Calculated properties

ωB97M-V//ωB97X-D3(BJ) predicts that the gas-phase reaction Co(CO)₂(NO)(PH₃)⁻ → Co(CO)₂(PH₃) + NO⁻ (remark: not checked against measurements; spin-contaminated) has a dissociation energy at 0 K of 2.31 eV.
LAK on r²SCAN geometries gives an O atom (bonded to 1 Ga and 2 Zn; 2.35 Å from the defect) at interstitial H (charge -1; as a hydroxyl; nearest metals Ga at 2.5 Å, Ga at 2.5 Å, Zn at 2.6 Å, Zn at 2.7 Å and Ga at 3.1 Å) in amorphous GaZnO_x (Ga/Zn = 2/1) (remark: such values missed their lab check; a learned potential made the glass; metals trap two of the electrons, and in HSE06 such forms are almost never as stable as charge +1; includes a lasting rearrangement of the glass; the sign means little, as η is near 1) a ¹⁷O C_Q of 4.40 MHz.
ωB97X-D3(BJ) predicts that the formation of RuH(dmbd)Cl(CO)₂ by gas-phase oxidative addition of HCl to Ru(dmbd)(CO)₂ (dmbd: 2,3-dimethylbutadiene) (remark: a species has a lower, rearranged form; the path may end in a higher isomer of the product) has a Hirshfeld atomic charge q(Ru) in the product of 0.30 e.
rev-vdW-DF2 on r²SCAN+rVV10 geometries predicts that the reaction B-N + H2 → B-H + H-N of one molecule with one B-N bond in amorphous sp²-bonded BN (at one 1.46 Å bond picked as typical, with the attacked B bonded to 3 N, and the leaving N to 3 B at angles of 119° and 129° to the bond) (remark: barely checked against measurements; the glass is a bond-switching model; probably about 0.2 eV too low, to judge by coupled cluster on molecules; the attacked bond doesn't fully break) has a relative TS energy ΔETS (w.r.t. the gas-phase reactant and guest-free glass) of 1.88 eV and a barrier height from the molecule's lowest-energy configuration adjacent to the bond of 2.06 eV.
B2GP-PLYP-D3(BJ)//ωB97X-D3(BJ) gives the gas-phase dissociative ionization e⁻ + BMe(OEt) → B(OEt) + CH3⁺ + 2 e⁻ (remark: not checked against measurements) a thermochemical threshold Eth(0 K) of 12.16 eV.
r²SCAN+rVV10 on rescaled rev-vdW-DF2 geometries gives the Sb_Si defect 4.9 Å beneath the Ni/Si-terminated (111) surface of NiSi (lattice parameters b < a < c) (remark: the same calculation in rev-vdW-DF2 missed its lab check on pure metals) a substitution energy of Sb for Si (Sb referenced to gas-phase SbH₃ minus 3/2 H₂, Si to solid Si) of 0.16 eV.
optB88-vdW//r²SCAN+rVV10 gives tetrakis(dimethylamido)hafnium adsorbed on a full inhibitor layer of isopropanol (bound by iPrOH → C3H7O* + ½ H2; 3.8 per nm²) on clean Ru(0001) (slab cell with a surface area of 1.57 nm²) (remark: not checked against measurements) an energy change on adsorption of the intact molecule (negative if bound) of -0.78 eV.
B2GP-PLYP-D3(BJ)//ωB97X-D3(BJ) predicts that the gas-phase dissociative ionization e⁻ + W(NtBu)(NMe2)2 → W(NMe2)2 + NtBu⁺ (rearranged) + 2 e⁻ (remark: not checked against measurements; a ground state's spin is unsure) has a thermochemical threshold Eth(0 K) of 12.21 eV.
ωB97X-D3(BJ) predicts that gaseous GaH(NMe2)2⁺ (doublet, cation of: bis(dimethylamido)hydridogallium) has a minimum Hirshfeld spin population on a single dimethylamido ligand of 0.04 and a maximum integrated Hirshfeld spin density on one dimethylamino group of 0.95.
PBEsol gives a coherent rutile TiO₂/HfO₂ multilayer with periodic (001) stacking (cation planes per layer: 3 and 3 alternating, stress: 0, space group: Pm, axes: ideal rutile cell, a ≤ b) (remark: not checked against measurements; functionals give different space groups) a lattice parameter a of 4.721 Å, a cell length b of 4.728 Å, a cell parameter along the c axis of 3.081 Å, a cell volume per formula unit of 34.39 Å^3 and a max. cell-angle deviation from 90° of 0.3 °.
ωB97M-V//ωB97X-D3(BJ) gives the gas-phase ion-pair formation e⁻ + AcOMe → CH3OC(O)CH2⁺ (rearranged) + H⁻ + e⁻ (parent molecule: methyl acetate) (remark: not checked against measurements) a thermochemical threshold Eth(0 K) of 11.80 eV.
CCSD(T)//ωB97X-D3(BJ) predicts that the gas-phase dissociation CoCp(CO)2 → Co(CO)2 + Cp (remark: not checked against measurements; some of this molecule's thresholds have a large triples correction) has a ΔE_diss(0 K) of 4.17 eV.
optB88-vdW//r²SCAN+rVV10 gives the reaction Si-H* + MoCl5 → Si-Cl* + MoHCl4 on SiO₂(101) (α-cristobalite, 4.9 Si-H/nm²) (slab cell with a surface area of 1.63 nm²) (remark: not checked against measurements) a final-state energy with products adsorbed, relative to reactants at infinite separation of -0.64 eV, a net reaction energy with reactants and products at infinite separation of -0.17 eV and an E_des of the gaseous product of 0.47 eV.
LAK on r²SCAN geometries gives an O atom (bonded to 2 In and 1 Ga; 3.69 Å from the defect) at an O vacancy holding two H (charge +2; as one H on metal and a hydroxyl; the missing O was bonded to 2 In and 1 Ga; nearest metals Ga at 1.8 Å, In at 2.4 Å, Zn at 2.9 Å, In at 3.0 Å and In at 3.7 Å) in InGaZnO₄ (amorphous, quench rate = 270 K/ps) (remark: such values missed their lab check; a learned potential made the glass) a ¹⁷O C_Q of 5.17 MHz.
r²SCAN predicts that copper diffusing by the vacancy mechanism in tetragonal IrO₂ [No. 136] (substituting for Ir, as a complex with a vacant Ir site) (remark: a structure wasn't relaxed in its final electronic state) has a Bader charge of Cu in the lowest-energy configuration of 1.36 e, a magnetic moment of the copper atom in the minimum-energy configuration of 0.75 μ_B, a relaxation volume Ω_rel of the lowest-energy state of -5.2 Å^3 and a shortest Cu-O distance in the lowest-energy state of 1.94 Å.
r²SCAN+rVV10 gives the reaction O-H* + Ru(tmm)(CO)3 → O-Ru(CO)3(tmm·H)* (Ru(tmm)(CO)3 = tricarbonyl(trimethylenemethane)ruthenium) at a full inhibitor layer of acetic acid (bound by AcOH + OH* → C2H3O2* + H2O; 5.4 per nm²) on amorphous Al₂O₃ with 7.2 OH/nm² (slab cell with a surface area of 1.11 nm²) (remark: not checked against measurements; a surface atom is drawn up, over an unknown barrier; from a constrained structure, not a true saddle; one patch of a glass that a learned potential made; the reference layer relaxed to a lower form; the slab has a lower form) a ΔETS (vs. separated reactants) of 3.43 eV, an energy barrier with respect to the adsorbed state of 3.99 eV and an ETS(inhibited) − ETS(uninhibited), each at its best site of 2.96 eV.